{"compound": "monoclinic ordered In0.125Al0.875N", "space_group": "Cm", "system": "substitutional La impurity at the In site (La_In), atomically ordered alloy", "method": "DFT-HSE06", "remark": "less sure for a partly filled d or f shell; the host's gap may be too narrow", "transition level above valence band (+1/0) [eV]": 0.74, "transition level below conduction band (+1/0) [eV]": 3.81}
{"compound": "electron-attachment-induced cleavage of vapor-phase BOF into neutral BO and the atomic fluorine anion", "method": "r2SCAN-D4//ωB97X-D3(BJ)", "remark": "not checked against measurements", "thermochemical threshold energy at 0 K [eV]": 3.47}
{"compound": "amorphous Si3N4 with surface densities of 4.3 NH2 and 4.3 NH per nm²", "system": "reaction [C6H5S]* + HfCp(NMe2)3 → NMe2* + [C6H5S]Hf(C5H5)(NMe2)2 (HfCp(NMe2)3 = (cyclopentadienyl)tris(dimethylamido)hafnium) at a full inhibitor layer of benzenethiol (bound by PhSH + NH2* → C6H5S* + NH3; 3.4 per nm²), 1.16 nm² surface unit cell, gas-phase pressure of 10 Pa", "method": "transition-state theory on HSE06-D3(BJ)//r2SCAN+rVV10", "remark": "not checked against measurements; from a constrained structure, not a true saddle; its edge-sharing tetrahedra may be unusually reactive; one patch of a glass that a learned potential made; the slab has a lower form; with estimated vibrations", "Arrhenius activation energy of the reaction from the adsorbed state (250 °C) [eV]": 5.81, "log10 of the rate constant of the reaction from the adsorbed state in s⁻¹ (250 °C)": -44.9, "log10 of the reaction probability per collision (250 °C)": -57.6}
{"compound": "aqueous reaction HOOCCOOH + Zn(OH)(OIn(OH)2(H2O))(H2O)2 → In(OH)2(OC(O)(C(O)(OH)))(H2O) + Zn(OH)2(H2O)2", "system": "undissociated species, c = 1 mol/L, pure H2O as implicit solvent only", "method": "PBE0-D3(BJ)/SMD//B3LYP-D4", "remark": "checked against only a few measurements", "Gibbs energy of reaction at 25 °C [kJ/mol]": 20.3}
{"compound": "a-Al2O3", "system": "reaction Al-O + CH3OH → Al-OCH3 + H-O of one molecule with one Al-O bond, at one 1.91 Å bond picked as typical, with the attacked Al bonded to 5 O, and the leaving O to 4 Al at angles of 91°, 92° and 156° to the bond, at the transition state", "method": "r2SCAN+rVV10", "remark": "a learned potential made the glass; other bonds change too; the attacked bond doesn't fully break", "imaginary wavenumber with the rest of the glass held still [cm-1]": 1134, "distance from the attacked Al to the leaving O [Å]": 1.90, "distance from the attacked Al to the molecule's O [Å]": 1.94, "distance from the molecule's O to the transferred H [Å]": 1.17, "distance from the leaving O to the transferred H [Å]": 1.34}
{"compound": "amorphous Si2N2O slab bearing NH2 (1.7 nm⁻²), OH (3.4 nm⁻²) and NH (3.4 nm⁻²)", "system": "reaction O-H* + PH3 → O-PH2* + H2, surface cell area 1.18 nm²", "method": "r2SCAN+rVV10", "remark": "one patch of a glass that a learned potential made; the slab has a lower form", "H-H distance at the transition state (a bond that the reaction forms) [Å]": 1.36, "P-O distance at the transition state (a bond that the reaction forms) [Å]": 1.85, "O-H distance at the transition state (a bond that the reaction breaks) [Å]": 1.04, "P-H distance at the transition state (a bond that the reaction breaks) [Å]": 1.84, "lower bound on the transition state's imaginary frequency [cm-1]": 712}
{"compound": "single F-for-Co substitution 0.1 Å under the mixed Co–Si termination of CoSi(100)", "system": "relaxed F position: off-site", "method": "rev-vdW-DF2", "remark": "metastable, as the impurity lies lower away from the site", "height of F above the clean surface's top atoms [Å]": 1.12, "displacement of F from the lattice site [Å]": 1.84, "distance from F to the nearest Si [Å]": 1.70, "Bader charge of F [e]": -0.87, "largest displacement of a host atom [Å]": 0.28}
{"compound": "an adlayer of atomic Br on Si-terminated C49-TiSi2(021) (axes a < c < b)", "system": "1.36 nm² cell", "method": "optB88-vdW//rev-vdW-DF2", "remark": "not checked against measurements; at best metastable in rev-vdW-DF2; may be far too high, as forms that rebuild the surface were set aside", "mean formation energy per adsorbate (11.1 per nm², against Br2(g)) [eV]": -1.32}
{"compound": "clean p(2×2)-reconstructed Si(100) surface with asymmetric dimers", "system": "band of the C-C stretch of CH3 bonded to C (one mode per cell) at the reacting site after the step Hf(NEtMe)4 → Hf(NEtMe)3* + NEtMe*, 1.2 nm² surface cell", "method": "r2SCAN+rVV10", "remark": "the product may have lower forms", "mean length of the stretching bonds [Å]": 1.520, "Cartesian force constant between the bond's two atoms (along the bond) [eV/Å²]": 18.3, "share of the named motion in the band [%]": 29}
{"compound": "W(CO)5⁻ formation through loss of neutral H2O in DEA to gaseous W(CO)5(OH2)", "method": "B2GP-PLYP-D3(BJ)//ωB97X-D3(BJ)", "remark": "not checked against measurements", "thermochemical threshold energy at 0 K [eV]": -1.19}
{"compound": "Ru(0001) with O preadsorbed in 25% of the hcp hollows (2×2) after an uptake of 7.9 × 10¹⁴ F atoms/cm²", "system": "removal of one surface atom as RuO2F2(g), 1.01 nm² supercell", "method": "r2SCAN+rVV10", "remark": "not checked against measurements; an upper bound", "removal energy (at the easiest site found, with any ligands taken from the surface) [eV]": 8.29}
{"compound": "amorphous SiO2 with 4.1 OH per 100 Å² of surface", "system": "Si2Cl6 adsorbed on a full inhibitor layer of (dimethylamino)trimethylsilane (bound by SiMe3(NMe2) + H* → SiC3H9* + C2H7N; 2.8 per nm²), less one molecule per cell,, surface cell area 1.45 nm²", "method": "HSE06-D3(BJ)//r2SCAN+rVV10", "remark": "not checked against measurements; one patch of a glass that a learned potential made; the slab has a lower form", "molecular adsorption energy (negative if bound) [eV]": -0.69}
{"compound": "AbC AcB-stacked antiparallel bilayer SnSe2", "system": "stacking sequence read from the bottom up, capital letters denote anions", "method": "rev-vdW-DF2 with spin-orbit coupling", "remark": "not checked against measurements", "mean electrostatic potential at the upper layer's atoms minus the lower's [mV]": 37.5}
{"compound": "surface reaction Al(CH3)2Cl(ads) + RhCl(PF3)2(ads) → Al(CH3)2Cl2(ads) + Rh(PF3)2(ads) on Al/Rh-terminated RhAl(110)", "method": "r2SCAN+rVV10//rev-vdW-DF2", "remark": "this method puts whole depositions too far uphill", "reaction energy (each species adsorbed separately) [eV]": -0.39}
{"compound": "a free-standing (010) film of 6 cation layers cut from polar orthorhombic (Pca21) HfO2", "system": "polar axis c, with 1 NH3 taken up on each face per 26 Å² cell", "method": "PBEsol on r2SCAN+rVV10 geometries", "remark": "not checked against measurements; sensitive to the arrangement of H", "magnitude of the difference between its faces' vacuum levels [eV]": 0.01}
{"compound": "the aqueous cleavage of the Si-C bond of Si(OH)3-CH2OH (a cluster model of a low-k film, as made or after a plasma) by OH⁻", "system": "3 further explicit waters, etchant at 1 mol/L, associative path", "method": "B3LYP-D4/C-PCM", "remark": "this method missed its lab check", "Gibbs energy rise at 25 °C (between the two points that set ωB97M-V's barrier) [kJ/mol]": 138.9}
{"compound": "cubic Laves phase LaRh2", "system": "geometry optimized at the r²SCAN level", "method": "DFT-PBEsol", "mean Fermi velocity [×10⁵ m/s]": 4.53}
{"compound": "clean (111) surface of iridium", "system": "C atom (in C9H15Pt; bonded to 3 H and Pt; C-Pt 2.04 Å; one of 2 alike) of the adsorbed product of the step Pt(MeCp)Me3 → C9H15Pt* + H* (Pt(MeCp)Me3 dissociates at a C-H bond of the ring's methyl), adsorbed at a surface density of 0.98 × 10¹⁴ per cm²", "method": "r2SCAN on r2SCAN+rVV10 geometries", "remark": "the product may have lower forms", "Bader charge of C (ground state) [e]": -0.11}
{"compound": "a shorted capacitor of polar (Pca21) HfO2 (001) between Mo(110) electrodes", "system": "8 cation planes thick, bcc Mo strained to fit the film, abrupt single-domain model, polarization counted from cubic fluorite", "method": "RPBE on r2SCAN+rVV10 geometries", "remark": "the same calculation in r2SCAN+rVV10 missed its lab check; includes any change in the interface's bonding", "change in the electron barrier on polarization switching (pointing away from the electrode minus toward it) [eV]": -0.22}
{"compound": "oxidative addition reaction MoCl4 + H2 → MoH2Cl4 in the gas phase", "method": "transition-state theory with Eckart tunneling on r2SCAN-D4//ωB97X-D3(BJ)", "remark": "the same calculation in ωB97M-V missed its lab check on rates; part of the path wasn't followed, so the barrier may be higher; needs a change of spin, so may be far slower; may be far slower at low pressure", "log10 of the rate constant in cm³ molecule⁻¹ s⁻¹ (100 °C, singlet path, high-pressure limit)": -38.0, "log10 of the rate constant in cm³ molecule⁻¹ s⁻¹ (200 °C, singlet path, high-pressure limit)": -32.5, "log10 of the rate constant in cm³ molecule⁻¹ s⁻¹ (300 °C, singlet path, high-pressure limit)": -28.9, "log10 of the rate constant in cm³ molecule⁻¹ s⁻¹ (400 °C, singlet path, high-pressure limit)": -26.3}
{"compound": "the gas-phase dissociative ionization e⁻ + Si(OMe)3(OEt) → Si(OMe)3⁺ + OEt + 2 e⁻", "method": "ωB97M-V//ωB97X-D3(BJ)", "remark": "not checked against measurements; a structure keeps a stray imaginary mode", "thermochemical threshold energy at 0 K [eV]": 11.29}
{"compound": "the product complex of the gas-phase ligand exchange Pt(CH3)2(cod) + AlCl3 → Pt(CH3)(cod)Cl + Al(CH3)Cl2", "system": "singlet; cod: 1,5-cyclooctadiene", "method": "r2SCAN-D4//ωB97X-D3(BJ)", "remark": "not checked against measurements", "enthalpy at 298 K relative to the separated reactants [kJ/mol]": -93.5}
{"compound": "D022 Al3Ti(112) with one adsorbed H atom per cell", "system": "surface cell area 110 Å²", "method": "DFT-r2SCAN", "mean Al-H bond length between added atoms and the substrate [Å]": 1.91, "mean Ti-H bond length between added atoms and the substrate [Å]": 1.86}
{"compound": "bare tungsten(110)", "system": "reaction HfCp(NMe2)3 → Hf(NMe2)3* + C5H5* (HfCp(NMe2)3 = (cyclopentadienyl)tris(dimethylamido)hafnium), surface cell area 1.13 nm²", "method": "optB88-vdW//r2SCAN+rVV10", "remark": "r2SCAN+rVV10 missed its lab check on barriers; a higher saddle may lie on the way; crowded by its periodic images; the saddle may be that of another motion", "transition-state energy (relative to the separated reactants) [eV]": -2.09}
{"compound": "a-InGaZnO4 (low density, 4.75 g/cc)", "system": "O vacancy holding two H (charge +1; as H2; the missing O was bonded to 1 Ga and 2 Zn; nearest metals Ga at 1.8 Å, Zn at 2.6 Å, Zn at 2.8 Å, In at 3.1 Å and Ga at 3.7 Å)", "method": "DFT-r2SCAN", "remark": "not checked against measurements; a learned potential made the glass; the structure isn't a minimum in HSE06; this form is never the stable one in HSE06", "standard deviation of the whole ESR pattern from In, Ga and H hyperfine splittings [mT]": 118.4, "standard deviation of the whole ESR pattern from In, Ga and H hyperfine splittings (without the nucleus that adds most) [mT]": 3.3, "participation ratio of the spin (as a share of a cell of about 170 atoms)": 0.023}
{"compound": "wurtzite aluminum nitride", "system": "substitutional Zn impurity at the Al site (Zn_Al), charge-state-specific ground-state geometry", "method": "DFT-HSE06", "remark": "not checked against measurements", "transition level above the valence band top at a hydrostatic volume change of -1.5% (+1/0) [eV]": 0.119, "transition level above the valence band top at a hydrostatic volume change of +1.5% (+1/0) [eV]": 0.138, "transition level above the valence band top at -2% biaxial strain in the (001) plane (+1/0) [eV]": 0.354, "transition level above the valence band top at -1% strain under uniaxial stress along [100] in the most favourable orientation (+1/0) [eV]": 0.199, "transition level above the valence band top at +1% strain under uniaxial stress along [100] in the most favourable orientation (+1/0) [eV]": 0.126}
{"compound": "gaseous SnMe3(NSi2H6)", "system": "NSi2H6: disilylamido", "method": "PBE0-D3(BJ)", "Sn-C distance (centre to ligand) [Å]": 2.138, "Sn-N distance (centre to ligand) [Å]": 2.070, "intrinsic atomic orbital charge on the central Sn [e]": 1.29, "Bader charge on the central Sn [e]": 1.75}
{"compound": "transition state of the gas-phase reaction Ru(tmm)(CO)2 + Si(OH)(NH2)3 → RuH(OSi(NH2)3)(tmm)(CO)2", "system": "triplet path; second reactant: a molecular model of a silanol on nitride; surface modeled: silicon nitride; tmm: trimethylenemethane", "method": "ωB97X-D3(BJ)", "H-O distance (breaking bond) [Å]": 1.44, "H-O Mayer bond order (breaking bond)": 0.28, "Ru-H distance (forming bond) [Å]": 1.71, "Ru-H Mayer bond order (forming bond)": 0.56, "Ru-O distance (forming bond) [Å]": 2.16, "Ru-O Mayer bond order (forming bond)": 0.32}
{"compound": "ZrOsGe", "space_group": "P-62m", "system": "r2SCAN structure", "method": "LAK + Boltzmann transport with a constant mean free path", "remark": "not checked against measurements", "transverse orbital magnetoresistance Δρ/ρ (averaged over three axes, with field times mean free path at 100 T nm) [%]": 1.5, "transverse orbital magnetoresistance Δρ/ρ (averaged over three axes, with field times mean free path at 1000 T nm) [%]": 45, "longitudinal orbital magnetoresistance Δρ/ρ (averaged over three axes, with field times mean free path at 100 T nm) [%]": 0.56, "longitudinal orbital magnetoresistance Δρ/ρ (averaged over three axes, with field times mean free path at 1000 T nm) [%]": 11}
{"compound": "cubic AlAs (aluminum arsenide)", "space_group": "F-43m", "system": "1/6[11-2](111) slip, glide-set plane, n-type with a carrier density of 2×10²⁰ cm^-3", "method": "LDA on r2SCAN geometries", "remark": "not checked against measurements", "unstable stacking fault energy (relaxed only along the normal) [mJ/m²]": 1335, "fault energy after the whole slip (relaxed only along the normal) [mJ/m²]": 25.3}
{"compound": "substitutional selenium on the tungsten sublattice of an unsupported 2H-WSe2 monolayer at 4% tensile biaxial strain", "method": "DFT-HSE06", "most stable charge with Fermi level in mid gap [e]": 0.00, "highest stable charge [e]": 1, "lowest stable charge [e]": -1}
{"compound": "orthorhombic NiSi (nickel monosilicide)", "space_group": "Pnma", "system": "nitrogen atoms inserted at random interstitial positions, 3.1 for every 100 atomic sites of the perfect crystal", "method": "r2SCAN on PBEsol geometries", "remark": "a cell changed shape, which a film might not allow", "density of states at the Fermi level [states/(eV atom)]": 0.27}